At the LC-ωPBE-D3(BJ)/SMD//B3LYP-D4 level, aqueous PAA/HF oxidation of the edge SiH2-Si bond on an H-terminated Si10 cage representing Si(100) (1 mol dm⁻³ preassociated etchant, 3 further water molecules treated explicitly, oxidation in more than one elementary step) (remark: this method missed its lab check) shows a Gibbs free energy of the reactant complex relative to the separated reactants at 25 °C of 18.4 kJ/mol, a relative Gibbs energy of TS1 (Si-O formation, 25 °C, separated reactants taken as zero) of 116.0 kJ/mol, a Gibbs free energy of the intermediate (adduct) relative to the separated reactants at 25 °C of 109.2 kJ/mol, a ΔG(isolated reactants → TS2) at 25 °C (Si-O forms while Si-Si and O-O break in TS2) of 142.2 kJ/mol and a ΔG of the product complex vs. separated reactants (25 °C) of -440.9 kJ/mol.
At the r2SCAN+rVV10 level, the Au_i defect in α-diarsenic triselenide (remark: the spin is unsure; a lower state may be missing) shows a no. of unpaired e⁻ (charge +3) of 0.0, a no. of unpaired e⁻ (charge +2) of 1, a no. of unpaired e⁻ (charge +1) of 0.0, a no. of unpaired e⁻ (charge -1) of 0.0 and an Au local moment for q = +2 (PAW sphere) of 0.20 μB.